DFT results

Formula; System; Theory; Remark; Quadrupole coupling C_Q of ¹⁷O [MHz]; Field-gradient asymmetry η
amorphous InGaZnO4 of low density (4.75 g/cm³); "O atom (bonded to 2 Ga and 1 Zn; 3.35 Å from the defect) at an O vacancy (charge +2; the missing O was bonded to 2 In and 2 Zn; nearest metals Zn at 1.9 Å, Zn at 2.3 Å, In at 2.3 Å, In at 3.0 Å and Zn at 3.3 Å)"; DFT (r2SCAN); "such values missed their lab check; a learned potential made the glass; the structure isn't a minimum in HSE06; includes a lasting rearrangement of the glass"; 3.87; 0.47